Computed values

- hydroxylated (101) surface of α-cristobalite SiO2, 4.9 OH nm⁻², all single silanols, reaction O-Mg(EtCp)* + O3 → O-Mg(EtCpO3)* (oxidant's insertion; following O-H* + Mg(EtCp)2 → O-Mg(EtCp)* + EtCpH; the grafted Mg is bonded to one O and one OH of the surface), 1.63 nm² cell: transition-state theory on rev-vdW-DF2//r2SCAN+rVV10 (remark: not checked against measurements; one determinant describes ozone poorly) log10 k_ads→TS (k in s⁻¹) at 300 °C 7.8, log10 k_ads→TS (k in s⁻¹) at 400 °C 8.3
- germanium (100) surface in the 2×1 reconstruction with one hydrogen atom at each end of every dimer, etch step (*Ge)2(*GeH)GeH + HCl(g) → (*Ge)2GeHCl + *GeH2 (HCl breaking the Ge-Ge dimer bond), 1.28 nm² cell: transition-state theory on HSE06-D3(BJ)//r2SCAN+rVV10 (remark: r2SCAN+rVV10 missed its lab check on barriers; a lower path may exist) log10 of the elementary-step rate constant in s⁻¹ from the adsorbed state at T = 25 °C -12.9, log10 of the elementary-step rate constant in s⁻¹ from the adsorbed state at T = 250 °C -2.1